DFT results

- HoO(NO3) (space group Aem2): the Bethe-Salpeter equation for an X-ray absorption spectrum (on r²SCAN's bands) N K-edge XANES first-peak cross section (BSE) 7.11 Mb
- Pd3S (space group Cmcm): r²SCAN hyperbolic window width ΔE 0.00 eV, C* 13, L* colour parameter 75, red–green coordinate a* 8, CIE b* 10, lowest principal plasma energy 2.24 eV
- AgIn2AsS2 (space group I-4m2): r²SCAN+rVV10 highest principal lattice thermal conductivity (LTC) at 300 K from an r2SCAN phonon BTE calculation 1.80 W/(m K)
- Sc2TiN3 (space group I4/mmm): anisotropic Eliashberg theory in PBEsol Tc obtained by solving the anisotropic Eliashberg equations 6.3 K
- AuS (space group C2/m): optB86b-vdW net magnetic moment μ 0.00 μ_B/atom
- ilmenite-type MgSnO3, gap: HSE06, wavelength: 589, thickness: 500: r²SCAN with independent particles and HSE06's gap, at long wavelengths static refractive index in the independent-particle approximation 1.84, zero-frequency birefringence at the independent-particle level 0.040
- ScBC (space group P63/mmc): linear response in r²SCAN total EPC strength 0.18
- RaCuCdF7 (space group P21/c): r²SCAN+U (remark: without scattering by spins) a-axis lattice thermal conductivity κ_lat at 300 K (r2SCAN+U, phonon BTE) 0.83 W/(m K), b-axis κL at 300 K from the phonon BTE with r2SCAN+U 0.83 W/(m K), c-axis lattice thermal conductivity at 300 K from the Boltzmann transport equation with r2SCAN+U 0.80 W/(m K), largest principal value of the r2SCAN+U BTE lattice thermal conductivity tensor at 300 K 0.83 W/(m K), directionally averaged isotopically pure lattice thermal conductivity κ_lat at 300 K from the Boltzmann transport equation with r²SCAN+U 0.82 W/(m K)